First-principles data

- tetragonal SrTiSb (space group I4/mmm), with the lattice vectors of SrScSb: DFT (r2SCAN) lowest optical phonon at the zone centre (negative if imaginary) 70.82 cm⁻¹